Computed values

| Formula | Case | Theory | Remark | Result |
|---|---|---|---|---|
| gaseous FeS2 | name: iron disulfide | ωB97M-V//ωB97X-D3(BJ) | not checked against measurements; spin-contaminated | vertical detachment energy (VDE) of the anion 3.59 eV |
| wurtzite AlN alloyed with B at 2.08% of the cation sites | stress-free, one quasi-random Al47BN48 cell, uniform polarization reversal through the layered hexagonal structure | DFT-LDA | the same calculation in r2SCAN+rVV10 missed its lab check; real films switch at far lower fields | intrinsic Ec from the steepest slope of the path (forward) 29.3 MV/cm; intrinsic Ec from the steepest slope of the path (backward) 29.3 MV/cm |
| Si0.5Ge0.5(100)-(2×1), with one Cl on each dimer atom versus amorphous SiO2 with 4.1 OH per nm² | initial uptake of B2H6 with no inhibitor, precursor at 10 Pa | transition-state theory on HSE06-D3(BJ)//r2SCAN+rVV10 (no better than guessing on published processes) | r2SCAN+rVV10 missed its lab check on sticking probabilities; first steps on ideal surfaces, not a film's selectivity; one patch of a glass that a learned potential made; the limits are for a further step that takes 1 s or no time; the slab has a lower form; this approach missed its lab check on selectivity; uptake on Cl-terminated SiGe may be too low | lower bound on log10 S at 400 °C (S being the uptake rate on Cl-terminated SiGe divided by that on SiO2) -12.8; lower bound on log10 S at 500 °C (S being the uptake rate on Cl-terminated SiGe divided by that on SiO2) -12.8; lower bound on log10 S at 600 °C (S being the uptake rate on Cl-terminated SiGe divided by that on SiO2) -12.9; upper limit of log10 uptake-rate selectivity for Cl-terminated SiGe over SiO2 at 400 °C -6.7; upper limit of log10 uptake-rate selectivity for Cl-terminated SiGe over SiO2 at 500 °C -5.8; upper limit of log10 uptake-rate selectivity for Cl-terminated SiGe over SiO2 at 600 °C -5.1 |
| reaction Ni(EtCp)* + H* → Ni* + EtCpH* on Ni/Si-terminated NiSi(111) | EtCpH: 1-ethylcyclopentadiene | r2SCAN+rVV10//rev-vdW-DF2 | the same calculation in rev-vdW-DF2 missed its lab check; the saddle is only one stage's, and another may be higher; DFT didn't follow the whole path | activation energy Ea (reference: reactants adsorbed separately) 2.13 eV |